At the PBEsol+D3 level, rhombohedral ordered InSe0.5S0.5 [R3m] shows a formation energy of -0.58 eV atom⁻¹.
According to MACE-MPA-0 (machine-learned potential), cubic CrPb [P213] (remark: not the ground state) has a formation energy of 0.66 eV atom⁻¹.
According to PBEsol0, cubic Rb2PdH6 [Fm-3m] has a lowest q = 0 optical phonon frequency ν_opt (minus sign if imaginary) of 76.37 cm-1.
At the PBE0 level, tetragonal Cs3H2F [I4/mmm] shows a strong-absorption onset (α = 10 μm⁻¹) of 4.544 eV, a power reflection coefficient at 589 nm of 5.720 %, a n(589 nm) of 1.629, an imaginary refractive index (589 nm) of 0.000, a n(193 nm) of 1.743 and an imaginary refractive index (193 nm) of 0.263.
According to PET-MAD-S 1.6 (machine-learned potential), cubic Nb6GaGe [Pm-3] has a formation energy of -0.30 eV atom⁻¹.
At the PBE0@PBE level, monoclinic ordered WTe0.75Se1.25 [Cm] shows a calculated direct gap Eg,dir of 2.118 eV.
At the r²SCAN level, tetragonal Ag12CuIn3 [P4/mmm] (+1.2% uniaxial strain along [110]) shows an average volume per atom of 17.8 Å3/atom.
According to PBEsol+D3(BJ), monoclinic Ba2Cu2Cd2S5 [C2/m] has an average volume per atom of 21.0 Å3/atom.
At the EAM (force field) level, tetragonal WCu7 [I4/mmm] shows a C44 of 81.94 GPa, an isotropic Poisson ratio (VRH) of 0.380, a vL (polycrystal) of 3.968 km s⁻¹, an isotropic aggregate VS of 1.743 km s⁻¹ and an elastic-constant Debye temperature TD of 248.3 K.
At the r2SCAN+rVV10 level, orthorhombic AsTe [Cmcm] (remark: doubtful: two programs disagree under rev-vdW-DF2) shows a formation energy of 0.19 eV atom⁻¹.
At the r2SCAN+rVV10 level, rhombohedral graphite (C) [R-3m] (+2% uniaxial strain along [0001]) shows a strain-induced change in total energy of 0.307 meV atom⁻¹ and a σ_uniaxial (tensile > 0) of 0.755 GPa.
According to LDA, monoclinic Te2O2SeS [Pm] (remark: doubtful: it includes the strain energy of another functional's geometry) has a formation energy of -0.62 eV atom⁻¹.
According to GGA-PBEsol, triclinic Ge3PO4F3 [P1] has a hole conductivity effective mass (directional harmonic mean) of 2.038 m_0.
According to PET-OMat-S (machine-learned potential), hexagonal CoWP2 [P63/mmc] has an average volume per atom of 13.2 Å3/atom.
According to r²SCAN, tetragonal MnSn2 [I4/mcm] has a calculated band gap Eg of 0.00 eV.
According to HSE06+D3(BJ), triclinic C6H12AgN2O8 [P-1] (at 2 GPa) has a calculated band gap Eg of 0.00 eV.
According to r²SCAN, Hf4TiAl3 [Fmmm] (+3% biaxial strain in the (001) plane) has a density of states within about 0.2 eV of the Fermi energy of 0.957 states/eV per atom and a mean in-plane stress σ∥ (positive = tensile) of 4.570 GPa.
At the r²SCAN level, tetragonal TaBAsO [P4/nmm] shows a density of states within about 0.2 eV of the Fermi energy of 0.453 states/eV per atom.
At the GGA-PBEsol level, rhombohedral ordered Na0.8Li0.2I [R-3m] shows a calculated band gap Eg of 3.66 eV.
At the TASK level, LiMgBN2 [I-4m2] shows an average electron effective mass of 0.51 m_0.
According to GGA-PBEsol, tetragonal HfTiN2O [I4mm] (remark: without LO-TO splitting) has an ω_max(Γ) of 808 cm-1.
At the r²SCAN level, B2 CoFe [Pm-3m] (+1.6% uniaxial strain along [001], other dimensions held) shows a σ_uniaxial (tensile > 0) of 4.659 GPa.
According to GGA-PBEsol, KErO2 [R-3m] (-0.8% uniaxial strain along [0001]) (remark: doubtful: the cells may be in different spin or electronic states, so their differences needn't come from the stated change) has a largest single-site spin moment (m_max) of 2.811 Bohr magnetons, a strain-induced change in total energy of 13.50 meV atom⁻¹ and a σ_uniaxial (tensile > 0) of -0.888 GPa.
According to TASK, monoclinic Pd2CoSn4 [C2/m] has a density of states within about 0.2 eV of the Fermi energy of 0.417 states/eV per atom.
At the r²SCAN level, rhombohedral Sc4Ag2NiAl [R-3m] shows a ρ of 5.325 g/cm³, a mean nearest-neighbor separation of 2.789 angstrom, a lattice constant a of 4.753 angstrom, a c-axis lattice parameter of 23.02 angstrom and a mean distance between the nickel site and the 8 closest atoms of 2.814 angstrom.
At the r²SCAN level, rhombohedral Hf3Co4Al [R-3m] (on the lattice of Hf3Ru4Al) shows an elastic-constant Debye temperature TD of 360.9 K.
At the PET-OMat-S (machine-learned potential) level, Nb2RuMo [P4/mmm] shows a lowest q = 0 optical phonon frequency ν_opt (minus sign if imaginary) of 122.7 cm-1.
According to r²SCAN, In5PAs4 [Imm2] (+2.25% biaxial strain in the (100) plane) has a longest P–neighbour distance in the first coordination sphere of 2.604 angstrom and an out-of-plane strain ε⊥ for the (100) orientation of -1.385 %.
According to r²SCAN, Ti2IrAl3 [Cmmm] has a calculated band gap Eg of 0.00 eV.
At the optPBE-vdW level, 1T-HfSe2 [P-3m1] shows a formation energy of -1.37 eV atom⁻¹.
At the LDA level, HfFe4Pd [F-43m] shows an average volume per atom of 12.3 Å3/atom.
According to rev-vdW-DF2, triclinic ZrS2I2 [P-1] (+1.5% biaxial strain in the (001) plane, other dimensions held) has a strain-induced change in total energy of 2.544 meV atom⁻¹ and a mean in-plane stress σ∥ (positive = tensile) of 0.934 GPa.